When ordered Fe$_3$Ga$_{0.5}$In$_{0.5}$ in P4/mmm is calculated with HSE06 hybrid DFT (remark: doubtful: it relaxed to a cell whose proportions differ from the given one's by over 8%), the density of states within about 0.2 eV of the Fermi energy is 0.382 states/eV per atom, the electron spin polarization in an energy window around E$_F$ is -41.98 % and the highest spin moment of any atom is 3.092 Bohr magnetons.
We ran DFT (PBEsol) on ScCr$_4$C$_4$ in I4/m (uniaxially strained by +1% along [110]) and found that its density of states within about 0.2 eV of the Fermi energy is 0.754 states/eV per atom, its E$_{strained}$ − E$_{unstrained}$ is 0.440 meV per atom and its σ (uniaxial, tension positive) is 1.708 GPa.
When Mg2HfPb in P4/mmm (+2.25% shear strain between [100] and [001]) is calculated with HSE06 hybrid DFT, the density of states within about 0.2 eV of the Fermi energy is 0.353 states/eV per atom, the average Fermi velocity is 7.242 10⁵ m/s, the E$_{strained}$ − E$_{unstrained}$ is 1.744 meV per atom and the tangential stress is 1.115 GPa.
We ran r²SCAN+rVV10 on PtNi$_3$S$_6$ in R3 and found that its density of states within about 0.2 eV of the Fermi energy is 0.557 states/eV per atom.
When ScB2C in Pmma is calculated with HSE06 hybrid DFT, the density of states within about 0.2 eV of the Fermi energy is 0.211 states/eV per atom.
When Ni$_4$Sn$_3$Sb in Cm is calculated with WC, the density of states within about 0.2 eV of the Fermi energy is 0.475 states/eV per atom.
When FePd$_4$Ni$_4$ in C2/m (ε$_{biax}$ = -1% in the (100) plane) is calculated with DFT (PBEsol), the density of states within about 0.2 eV of the Fermi energy is 1.129 states/eV per atom, the electron spin polarization in an energy window around E$_F$ is -70.07 %, the highest spin moment of any atom is 3.096 Bohr magnetons, the E$_{strained}$ − E$_{unstrained}$ is 2.889 meV per atom and the mean in-plane stress σ$_∥$ (positive = tensile) is -3.827 GPa.
When Mn2PdNiSb2 in R3m (+1% biaxial strain in the (0001) plane) is calculated with DFT-LDA, the density of states within about 0.2 eV of the Fermi energy is 0.260 states/eV per atom, the electron spin polarization in an energy window around E$_F$ is 87.73 % and the highest spin moment of any atom is 3.918 Bohr magnetons.
When TaMo$_2$Se$_2$Te$_4$ in P3m1 is calculated with r2SCAN meta-GGA, the density of states within about 0.2 eV of the Fermi energy is 0.435 states/eV per atom.
We ran DFT-LDA on In3As2Sb in Immm (+3% biaxial strain in the (001) plane, other dimensions held) and found that its density of states within about 0.2 eV of the Fermi energy is 0.584 states/eV per atom, its E$_{strained}$ − E$_{unstrained}$ is 18.66 meV per atom and its mean in-plane stress σ$_∥$ (positive = tensile) is 3.889 GPa.
We ran DFT (PBEsol) on La$_2$Hg$_6$SiGe in Amm2 and found that its density of states within about 0.2 eV of the Fermi energy is 0.313 states/eV per atom.
When Co$_4$Ni$_3$Al in P2/m is calculated with DFT (PBEsol), the density of states within about 0.2 eV of the Fermi energy is 1.114 states/eV per atom, the electron spin polarization in an energy window around E$_F$ is -58.06 % and the highest spin moment of any atom is 1.688 Bohr magnetons.
When ordered PtSi$_{0.25}$Ge$_{0.75}$ in Pmm2 is calculated with vdW-DF-cx, the density of states within about 0.2 eV of the Fermi energy is 0.858 states/eV per atom.
We ran HSE06 hybrid DFT on Sc$_2$AsTe in R$\bar{3}$m (uniaxially strained by +1% along [11$\bar{2}$0]) and found that its density of states within about 0.2 eV of the Fermi energy is 0.379 states/eV per atom, its average Fermi velocity is 5.691 10⁵ m/s, its E$_{strained}$ − E$_{unstrained}$ is 0.865 meV per atom and its σ (uniaxial, tension positive) is 1.151 GPa.
When In$_2$GaAs$_3$ in Immm is calculated with r²SCAN+D4, the density of states within about 0.2 eV of the Fermi energy is 0.544 states/eV per atom.
We ran DFT (PBEsol) on Ti$_3$MoCu$_3$ in R3m (at 1.5 GPa) and found that its density of states within about 0.2 eV of the Fermi energy is 0.976 states/eV per atom.
We ran SCAN on A15 V$_3$Au (uniaxially strained by -0.5% along [001]) and found that its density of states within about 0.2 eV of the Fermi energy is 1.536 states/eV per atom.
When Cd3SbBr3 in Pm-3m (-3.6% biaxial strain in the (111) plane) is calculated with DFT-LDA, the density of states within about 0.2 eV of the Fermi energy is 0.188 states/eV per atom.
When Cs3Hg3P2 in R-3m is calculated with HSE06 hybrid DFT, the density of states within about 0.2 eV of the Fermi energy is 0.701 states/eV per atom.
We ran PBEsol+SOC on Mn$_6$Al$_2$O in P$\bar{3}$m1 and found that its density of states within about 0.2 eV of the Fermi energy is 0.877 states/eV per atom, its highest spin moment of any atom is 2.985 Bohr magnetons and its maximum on-site orbital magnetic moment (absolute value) is 0.006 Bohr magnetons.
When HfTa$_3$Mo$_4$ in P4/mmm is calculated with BLYP, the density of states within about 0.2 eV of the Fermi energy is 0.910 states/eV per atom.
When YAl in Cmcm is calculated with DFT (PBEsol), the density of states within about 0.2 eV of the Fermi energy is 1.180 states/eV per atom, the average Fermi velocity is 2.694 10⁵ m/s, the Hill shear modulus is 36.76 GPa, the VRH Young's modulus is 92.02 GPa, the Hill-averaged Poisson ratio is 0.252 and the polycrystalline longitudinal elastic wave velocity v$_l$ is 5.234 km s⁻¹.
When SrWF$_6$ in Fm$\bar{3}$m (initialized in the I4/m phase) is calculated with DFT (PBEsol) (remark: doubtful: the average over energy may be far from the value at the Fermi level itself, and can even change the other way), the density of states within about 0.2 eV of the Fermi energy is 1.905 states/eV per atom.
When Ir3Si2 in P-3m1 (+2% biaxial strain in the (0001) plane) is calculated with r2SCAN meta-GGA, the density of states within about 0.2 eV of the Fermi energy is 0.195 states/eV per atom, the E$_{strained}$ − E$_{unstrained}$ is 12.40 meV per atom and the mean in-plane stress σ$_∥$ (positive = tensile) is 7.141 GPa.
We ran HSE06 hybrid DFT on BaCaSnBiO$_6$ in F$\bar{4}$3m and found that its density of states within about 0.2 eV of the Fermi energy is 0.094 states/eV per atom.
When Sr$_2$TiOsO$_6$ in Fm$\bar{3}$m is calculated with WC, the density of states within about 0.2 eV of the Fermi energy is 0.489 states/eV per atom.
We ran HSE06 hybrid DFT on Hf$_4$MnPd$_3$ in P4/mmm and found that its density of states within about 0.2 eV of the Fermi energy is 0.530 states/eV per atom, its Hill shear modulus is 48.99 GPa, its VRH Young's modulus is 133.3 GPa, its elastic constant C$_{11}$ is 207.2 GPa, its elastic constant C$_{12}$ is 127.7 GPa and its elastic constant C$_{13}$ is 129.3 GPa.
When NaAuTe$_2$ in C2/m (ε$_{biax}$ = -1% in the (001) plane) is calculated with WC (remark: doubtful: it relaxed to a cell whose proportions differ from the given one's by over 8%), the density of states within about 0.2 eV of the Fermi energy is 0.225 states/eV per atom, the average Fermi velocity is 7.474 10⁵ m/s, the E$_{strained}$ − E$_{unstrained}$ is 0.713 meV per atom and the mean in-plane stress σ$_∥$ (positive = tensile) is -0.408 GPa.
When Si$_4$C$_3$Ge in Pm (applied [100]–[010] shear of +2.4%) is calculated with DFT (PBEsol), the density of states within about 0.2 eV of the Fermi energy is 0.134 states/eV per atom, the E$_{strained}$ − E$_{unstrained}$ is 2.210 meV per atom and the tangential stress is 2.356 GPa.
When LuCuSb$_2$ in P4/nmm is calculated with DFT (PBEsol), the density of states within about 0.2 eV of the Fermi energy is 0.307 states/eV per atom.
We ran DFT-LDA on MgLaAgPb2 in I-4m2 and found that its density of states within about 0.2 eV of the Fermi energy is 0.585 states/eV per atom.
We ran DFT (PBEsol) on Nb$_6$Cr$_2$Sn in Imm2 (ε$_{biax}$ = -1.5% in the (001) plane) and found that its density of states within about 0.2 eV of the Fermi energy is 1.013 states/eV per atom, its E$_{strained}$ − E$_{unstrained}$ is 6.255 meV per atom and its mean in-plane stress σ$_∥$ (positive = tensile) is -3.880 GPa.